Computed values

DFT-r2SCAN predicts that BaAu2Ge (I-4m2) has a ħω_p of 2.51 eV, an RMS Fermi velocity of 4.30 ×10⁵ m/s, a ρλ of 35.6 ×10⁻¹⁶ Ω m², a lowest free-carrier plasma energy of 2.31 eV, an ω_p,max of 2.86 eV and a figure of merit ρλ along the optimal transport axis of 33.3 ×10⁻¹⁶ Ω m².